With BEEF-vdW, we obtain for a neutral vacancy on the Zr sublattice (8-fold site) in Zr3AgZn2 (P4/mmm) (pure-element reservoirs, 24-atom supercell) (remark: doubtful: it includes the strain energy of another functional's geometry) an E_form of 1.55 eV.
Calculations on Cu replacing Au in Ca2AuAg (Fm-3m) (1 out of 8) with GGA-PBEsol yield a near-Fermi-level density of states (DOS, window half-width ≈ 0.4 eV) of 0.619 states/eV per atom.
Calculations on a neutral O interstitial in Ba3HfFe2O9 (P-3m1) (pure-element reservoirs, 30-atom supercell) with r²SCAN (remark: doubtful: two programs disagree under PBEsol) yield an E_form of 1.27 eV.
Calculations on HfTa5Mn6 (Cmmm) with PET-OMat-S (machine-learned potential) yield an atomic volume of 14.5 Å3/atom.
Calculations on a neutral vacancy on the Ge sublattice (site 2 of 2) in La8Ge5Sb (I-4) (pure-element reservoirs, 28-atom supercell) with HSE (remark: doubtful: it includes the strain energy of another functional's geometry) yield an E_form of 3.01 eV.
Calculations on a neutral vacancy on the Sc sublattice (site 2 of 2) in LiSc2NbO6 (R3) (pure-element reservoirs, 40-atom supercell) with GGA-PBEsol yield an E_form of 13.66 eV.
Calculations on the (100) surface of Cd5S2Se3 (C2) (4.7 Å film) with r²SCAN yield an ionisation energy of 6.19 eV.
Calculations on a (11-20)-oriented Au2CuSn3 surface (P6_322) (11.1 Å thin film) with HSE yield a vacuum work function of 4.44 eV.
With r²SCAN+D3(BJ), we obtain for a neutral vacancy on the Se sublattice in ordered WS1.5Se0.5 (Imm2) (24 atoms per supercell) a mean outward displacement of first-shell atoms from the defect site of -0.070 angstrom and a largest displacement magnitude among host-lattice atoms of 0.084 angstrom.
Calculations on a neutral P-on-Al antisite (site 2 of 3) in In3Al3PSb5 (P3m1) (pure-element reservoirs, 36-atom supercell) with SevenNet-l3i5 (machine-learned potential) yield an E_form of 1.08 eV.
Calculations on NbW2Mo8 (C2/m) with PET-OMat-S (machine-learned potential) yield a wavenumber of the lowest-lying optical phonon at the Brillouin zone centre (negative if imaginary) of 138.7 cm⁻¹.
Calculations on a neutral vacancy on the O sublattice in BaAu2O2 (I4_1/amd) (30 atoms per supercell) with GGA-PBEsol yield a theoretical max. energy gap near E_F of 1.549 eV and a theoretical occupied-unoccupied gap of 1.549 eV.
Calculations on a neutral vacancy on the As sublattice (next to 3 Pd and 6 Y) in YPdAs (P31m) (pure-element reservoirs, 27-atom supercell) with mBEEF (remark: doubtful: it includes the strain energy of another functional's geometry) yield an E_form of 4.11 eV.
Calculations on a neutral Ga-on-Zn antisite in MgAg3ZnGa (P2_1/m) (pure-element reservoirs, 36-atom supercell) with GGA-PBEsol yield an E_form of 0.01 eV.
With PET-OMAD-S (machine-learned potential), we obtain for Y3Au2Zn3 (Cmcm) a G_VRH of 23.25 GPa, a Hill-averaged Young's modulus of 63.49 GPa, a Hill-averaged Poisson ratio of 0.365, a longitudinal wave velocity of the polycrystalline aggregate of 3.571 km s⁻¹, a v_t (polycrystal) of 1.644 km s⁻¹ and a Debye temperature Θ_D from the average sound velocity of 200.9 K.
With r²SCAN, we obtain for a neutral vacancy on the Mg sublattice in MgZrGa6 (P4/mmm) (pure-element reservoirs, 32-atom supercell) (remark: doubtful) an E_form of 0.15 eV.
With GGA-PBEsol, we obtain for Se substituting for Te in K2TeBr4I2 (I4/m) (1 in 4) a substitution energy of 0.95 eV.
With r²SCAN+SOC, we obtain for a (100)-oriented BaPdP surface (I4_1md) (8.7 Å thin film) (remark: doubtful: it includes the strain energy of another functional's geometry) a surface energy γ of 0.82 J m-2.
With HSE, we obtain for a (001)-oriented YFeF6 surface (Fm-3m) (8.2 Å thin film) an electron affinity (EA) of 5.14 eV.
With MACE-MPA-0 (machine-learned potential), we obtain for Ti6CN2O3 (C2/m) an atomic volume of 9.9 Å3/atom.
With GGA-PBEsol, we obtain for the (100) surface of TlFeSe2 (C2/m) (10.3 Å film) (remark: not the ground state; doubtful) a near-Fermi-level density of states (DOS, window half-width ≈ 0.2 eV) of 0.694 states/eV per atom.
With r²SCAN+D3(BJ)-ATM+SOC, we obtain for LaHCl2 (R3m) (remark: doubtful) a hole effective mass (harmonic mean over directions) of 2.089 m0.
Calculations on the (11-20) surface of CaCdPH (P63mc) (4.2 Å film) with GGA-PBEsol yield an ionisation energy of 4.79 eV.
With GGA-PBEsol, we obtain for Cd replacing Ni in A15 V3Ni (1 out of 8) a near-Fermi-level density of states (DOS, window half-width ≈ 0.4 eV) of 1.340 states/eV per atom.
With mTASK, we obtain for HoH3O3 (P63/m) a largest local spin magnetic moment μ_spin of 3.895 Bohr magnetons.
Calculations on ordered In0.8Al0.2P0.6Sb0.4 (I-4m2) with HSE yield a lattice parameter along the a axis of 4.300 angstrom and a lattice constant c of 30.39 angstrom.
With HSE, we obtain for InGaTe3 (Cc) a lattice parameter along the a axis of 7.510 angstrom, a b-axis length of 13.07 angstrom, a lattice constant c of 7.522 angstrom, a density ρ of 5.445 g/cm³, a nearest-neighbor distance averaged over all atoms of 2.643 angstrom and a cell angle beta (conventional cell) of 110.4 degrees.
With r²SCAN+D3(BJ)-ATM, we obtain for Nb5IrRh4 (P4/mmm) a near-Fermi-level density of states (DOS, window half-width ≈ 0.2 eV) of 0.790 states/eV per atom.
Calculations on a (100)-oriented CoCuAl surface (P2_1/m) (7.7 Å thin film) with HSE yield a theoretical bandgap of 0.00 eV.
Calculations on a (101)-oriented Sc3Ir2Sn surface (P4/mmm) (9.0 Å thin film) with GGA-PBEsol yield a near-Fermi-level density of states (DOS, window half-width ≈ 0.2 eV) of 0.600 states/eV per atom.
With WC, we obtain for a (100)-oriented La2Mn2O3Se2 surface (I4/mmm) (6.0 Å thin film) (remark: not the ground state; doubtful: it includes the strain energy of another functional's geometry) a surface energy γ of 1.03 J m-2.
With GGA-PBEsol, we obtain for In3Al2AsSb4 (C2) (remark: doubtful: the gap is so narrow that the bands may be inverted) a m_e* of 0.03 m0.